Crystal, Symmetry, System, Method, AMSET thermopower at n = 10¹⁹ cm⁻³ and T = 600 K [μV/K], "AMSET-calculated power factor (PF) at 600 K, maximised over electron concentration [μW/(cm K²)]", "AMSET-calculated best-axis power factor (PF) at 600 K, maximized over electron concentration [μW/(cm K²)]", AMSET peak σS² along the most favourable axis divided by σS² along the least favourable axis at equal n-type doping and 600 K, Peak n-type ZT at 600 K with an assumed lattice thermal conductivity
tetragonal Tl2In2Ga2Te9, P-4, "temperature: 600, bands: hse06, carriers: electrons, doping: 19", "AMSET without the carriers' screening of phonons (r2SCAN's bands fitted to HSE06's, with spin-orbit coupling)", -295, 11.1, 11.5, 1.1, 0.47